According to ωB97X-D3(BJ), gaseous Rh(acac)(C2H4)2⁻ (doublet, anion of: (acetylacetonato)bis(ethylene)rhodium) has a Hirshfeld charge on Rh of 0.33 e, a q_Hirshfeld(acac) of -0.58 e, a Hirshfeld charge on each ethylene ligand of -0.38 e, a Hirshfeld spin density on Rh of 0.93, a Hirshfeld spin population on the acetylacetonato ligand of 0.08 and a Hirshfeld spin population on each ethylene ligand of -0.01.
At the DFT-HSE06 level, a Ge atom (bonded to 1 O at 1.76 Å and 3 Ge at 2.46 to 2.48 Å; 0.6 Å into the Ge from the interface) in a stack of HfO2/Ge(001) interface (remark: one small model of the interface) shows an IAO-derived net atomic charge q(Ge) in the ground state of 0.52 e.
At the vdW-DF2 level, adsorbed GaCl3 on bare W(110) (coverage 0.88 per nm², reacted: split into GaCl (on W) and 2 × Cl (on W), 2 Ga-Cl bonds opened) (remark: the same calculation in r2SCAN+rVV10 missed its lab check; counts from the monomer, though the vapour can be largely dimers; other products may be lower) shows a reactive adsorption energy relative to the gas-phase molecule (negative = exothermic) of -3.43 eV.
According to rev-vdW-DF2//r²SCAN+rVV10, an inhibitor layer of acetic acid (bound by AcOH → C2H3O2* + ½ H2) on bare (111) face of platinum (1.67 nm² cell) (remark: r2SCAN+rVV10 missed its lab check on layers' densities and losses) has an incremental reaction energy per molecule from 0 to 0.6 molecules per nm² of -0.28 eV, an incremental reaction energy per molecule from 0.6 to 1.2 molecules per nm² of -0.32 eV, an incremental reaction energy per molecule from 1.2 to 2.4 molecules per nm² of -0.33 eV, an incremental reaction energy per molecule from 2.4 to 3 molecules per nm² of -0.28 eV, an incremental reaction energy per molecule from 3 to 4.2 molecules per nm² of -0.25 eV and an incremental reaction energy per molecule from 4.2 to 4.8 molecules per nm² of -0.27 eV.
According to PBEsol on r²SCAN geometries, vacancy-mediated tantalum diffusion in Ni-Al compound NiAl [Pm-3m] (on Ni's site, paired with a vacancy of Ni) (remark: not checked against measurements; an upper bound; activation energies built on it missed their lab check) has an Em (3D) of 2.66 eV and a highest saddle-point energy for solute jumps, relative to the most stable solute–vacancy pair of 1.57 eV.
At the r²SCAN with spin–orbit coupling + Boltzmann transport with a constant mean free path level, beta-BW (r2SCAN structure, axes c < a < b) (remark: not checked against measurements) shows a three-axis average of the transverse orbital MR at a field-mean free path product of 100 T nm of 0.72 %, a three-axis average of the transverse orbital MR at a field-mean free path product of 1000 T nm of 24 %, an orbital Δρ/ρ (B ∥ I, three-axis average, Bℓ = 100 T nm) of 0.38 % and an orbital Δρ/ρ (B ∥ I, three-axis average, Bℓ = 1000 T nm) of 14 %.
According to detailed balance with unit sticking on r²SCAN+rVV10//rev-vdW-DF2, RuF3 on the Ru/Si-terminated CsCl-type RuSi(110) surface (remark: the same calculation in rev-vdW-DF2 missed its lab check on binding energies) has a log10 of the rate constant for desorption in s⁻¹ at 200 °C of -21.4, a log10 of the rate constant for desorption in s⁻¹ at 300 °C of -14.3 and a log10 of the rate constant for desorption in s⁻¹ at 400 °C of -9.3.
At the HSE06 on r²SCAN+rVV10 geometries level, wurtzite GaN containing 4.17 at.% boron relative to total cations (stress-free, one quasi-random Ga46B2N48 cell) (remark: this method missed its lab check) shows a theoretical band gap (counting any defect levels) of 3.37 eV.
According to RPBE on rescaled r²SCAN geometries, a freestanding 0.63-nm-thick (110)-oriented thin film of Rh-Al compound RhAl [Pm-3m] (3 atomic layers, with 8 N atoms/nm² adsorbed in an ordered layer on the top face, 300 K, current along [1-10]) (remark: not checked against measurements; functionals differ widely on its moments) has a G_ball/W of 4.75 G₀/nm, a specific ballistic conductance Gb/A of 0.575 ×10¹⁵ S/m², a ballistic conductance per unit area normalised by its bulk value of 1.37, a (σ/τ)/(σ/τ)_bulk at equal constant τ of 0.606 and a ballistic conductance relative to the clean film along the same crystal direction of 0.868.
At the ωB97M-V//ωB97X-D3(BJ) level, the bimolecular gas-phase addition step H2 + OsO4 → OsH(O)3(OH) (remark: not checked against measurements; a species has a lower, rearranged form) shows a ΔH_rxn at 298 K of 55.2 kJ mol⁻¹, a Gibbs free energy of reaction at 100 °C and 1 bar of 92.0 kJ mol⁻¹, a Gibbs free energy of reaction at 200 °C and 1 bar of 102.3 kJ mol⁻¹, a Gibbs free energy of reaction at 300 °C and 1 bar of 112.8 kJ mol⁻¹ and a Gibbs free energy of reaction at 400 °C and 1 bar of 123.4 kJ mol⁻¹.
At the scalar-relativistic r²SCAN level, an isolated pair of neutral Cd and Te atoms (lowest electronic state found, positive if the Te end is positive) shows a dipole moment at a separation of 2.4 Å of -4.83 D and a dipole moment at a separation of 2.6 Å of -5.18 D.
According to r²SCAN+rVV10, the reaction Si-O + CH3OH → Si-OCH3 + H-O of one molecule with one Si-O bond in amorphous SiO2 (at one 1.63 Å bond picked as typical, with the attacked Si bonded to 4 O, and the leaving O to 2 Si at an angle of 126° to the bond, at the transition state) (remark: a learned potential made the glass; the highest of 2 saddles) has a Bader effective charge of the Si being attacked of 3.26 e, a Bader charge q(O) of the leaving atom of -1.55 e, an AIM charge on the oxygen atom from the reactant molecule of -1.34 e and a partial charge (Bader) on the transferred H of 0.67 e.